Computed values

Compound  Space group  Method  Result
rhombohedral Ni₃CaCs₄F₁₂  R3̄m  r2SCAN+U  volume 16.8 Å³/atom
Pd5CdAs  P4/mmm  r2SCAN  formation energy -0.41 eV/atom
monoclinic Sr₄As₄O₅Se₅  C2  r2SCAN  density 4.58 g/cm³; energy above competing phases 31 meV/atom; cohesive energy 4.23 eV/atom
cubic Li₇P₅  P4̄3m  LAK  theoretical least direct gap 0.48 eV